| Formula | Symmetry | Case | Method | Remark | Result |
|---|---|---|---|---|---|
| baddeleyite (ZrO$_2$) | - | nearest-neighbor Ca$_\text{Zr}$–Ta$_\text{Zr}$ pair, charge -2, spin 1/2, about C1 symmetry, nucleus: O with 3 Zr at 2.10 to 2.31 Å and 1 Ta at 2.24 Å, 2.24 Å from the atom with the most spin | DD-PBE0 on HSE06 geometries | - | isotropic ¹⁷O hyperfine constant A$_{iso}$ -0.01 MHz; A$_{dip}$(¹⁷O) (A∥ = A$_{iso}$ + 2A_dip) -3.72 MHz; eQV_zz/h at the ¹⁷O nucleus -1.10 MHz; atomic spin population (Voronoi partitioning) 0.039 electrons |
| rutile GeO$_2$ | P4$_2$/mnm | nearest-neighbor v$_\text{O}$–v$_\text{O}$ pair, charge +1, spin 1/2, about C2h symmetry, nucleus: O with 3 Ge at 1.85 to 1.95 Å, 3.14 Å from the atom with the most spin, mean of 4 alike | DD-PBE0 on HSE06 geometries | - | isotropic ¹⁷O hyperfine constant A$_{iso}$ -10.4 MHz; A$_{dip}$(¹⁷O) (A∥ = A$_{iso}$ + 2A_dip) -1.92 MHz; eQV_zz/h at the ¹⁷O nucleus 7.33 MHz; atomic spin population (Voronoi partitioning) 0.016 electrons |
| hafnon (HfSiO$_4$) | - | nearest-neighbor B$_\text{Si}$–Si$_\text{Hf}$ pair, charge -2, spin 1/2, about Cs symmetry, nucleus: O with 2 Si at 1.63 to 1.80 Å and 1 Hf at 2.38 Å, 1.8 Å from the atom with the most spin | DD-PBE0 on HSE06 geometries | - | isotropic ¹⁷O hyperfine constant A$_{iso}$ -109 MHz; A$_{dip}$(¹⁷O) (A∥ = A$_{iso}$ + 2A_dip) -7.11 MHz; eQV_zz/h at the ¹⁷O nucleus -4.39 MHz; atomic spin population (Voronoi partitioning) 0.053 electrons |
| θ-Al$_2$O$_3$ | - | nearest-neighbor N$_\text{O}$–v$_\text{O}$ pair, charge 0, spin 1/2, on the O site with 3 Al at a mean 1.83 Å and the O site with 4 Al at a mean 1.93 Å, about Cs symmetry, nucleus: O with 4 Al at 1.78 to 1.99 Å, 1.78 Å from the atom with the most spin | DD-PBE0 on HSE06 geometries | this charge is never the stable one | isotropic ¹⁷O hyperfine constant A$_{iso}$ -20.6 MHz; A$_{dip}$(¹⁷O) (A∥ = A$_{iso}$ + 2A_dip) -3.63 MHz; eQV_zz/h at the ¹⁷O nucleus -1.06 MHz; atomic spin population (Voronoi partitioning) 0.021 electrons |
| HfZrO4 | Pc | Mg on Hf's site next to interstitial H, polar orthorhombic phase, Hf and Zr in alternate (001) planes, charge 0, spin 1/2, about C1 symmetry, nucleus: O with 2 Zr at 2.05 to 2.14 Å and 1 Hf at 2.15 Å, 2.78 Å from the atom with the most spin | hybrid DFT (HSE06) | this charge is never the stable one | isotropic ¹⁷O hyperfine constant A$_{iso}$ -5.41 MHz; A$_{dip}$(¹⁷O) (A∥ = A$_{iso}$ + 2A_dip) -4.21 MHz; eQV_zz/h at the ¹⁷O nucleus 2.22 MHz; EFG asymmetry (V$_{xx}$ − V$_{yy}$)/V$_{zz}$ 0.73; atomic spin population (Voronoi partitioning) 0.022 electrons; s-projected spin magnetization within the atom's PAW sphere 0.001 electrons |
| monoclinic HfO$_2$ | P2$_1$/c | nearest-neighbor S$_\text{O}$–Si$_\text{Hf}$ pair, charge -1, spin 1/2, on the O site with 4 Hf at a mean 2.20 Å, about C1 symmetry, nucleus: O with 1 Si at 1.70 Å and 2 Hf at 2.12 to 2.13 Å, 1.7 Å from the atom with the most spin | PBEsol on HSE06 geometries | this charge is never the stable one | isotropic ¹⁷O hyperfine constant A$_{iso}$ -46.0 MHz; A$_{dip}$(¹⁷O) (A∥ = A$_{iso}$ + 2A_dip) -5.78 MHz; eQV_zz/h at the ¹⁷O nucleus 2.26 MHz; atomic spin population (Voronoi partitioning) 0.043 electrons |
| alpha-quartz SiO$_2$ | P3$_2$21 | nearest-neighbor Sn$_\text{Si}$–Cu$_\text{i}$ pair, charge +2, spin 1/2, about C1 symmetry, nucleus: O with 2 Si at 1.62 to 1.65 Å, 2.58 Å from the atom with the most spin | hybrid DFT (HSE06) | - | isotropic ¹⁷O hyperfine constant A$_{iso}$ -8.54 MHz; A$_{dip}$(¹⁷O) (A∥ = A$_{iso}$ + 2A_dip) -2.31 MHz; eQV_zz/h at the ¹⁷O nucleus -4.89 MHz; EFG asymmetry (V$_{xx}$ − V$_{yy}$)/V$_{zz}$ 0.73; atomic spin population (Voronoi partitioning) 0.010 electrons; s-projected spin magnetization within the atom's PAW sphere 0.001 electrons |
| bixbyite Y$_2$O$_3$ | - | Sn$_\text{Y}$, charge -2, spin 1/2, on the Y site with 6 O at a mean 2.28 Å, about C3 symmetry, nucleus: O with 3 Y at 2.16 to 2.26 Å, 2.84 Å from the atom with the most spin, mean of 3 alike | hybrid DFT (HSE06) | this charge is never the stable one | isotropic ¹⁷O hyperfine constant A$_{iso}$ -25.2 MHz; A$_{dip}$(¹⁷O) (A∥ = A$_{iso}$ + 2A_dip) -4.11 MHz; eQV_zz/h at the ¹⁷O nucleus -1.48 MHz; EFG asymmetry (V$_{xx}$ − V$_{yy}$)/V$_{zz}$ 0.11; atomic spin population (Voronoi partitioning) 0.041 electrons; s-projected spin magnetization within the atom's PAW sphere 0.003 electrons |